Computed values

r²SCAN+D3(BJ) gives VOF₂ (vanadyl difluoride) (No. 44) (collinear uudd ordering) (remark: doubtful: differences from other cells or methods may come from unequal k-meshes, smearings or other settings) a total energy difference ΔE relative to the FM-initialised state of -0.084 meV per V atom.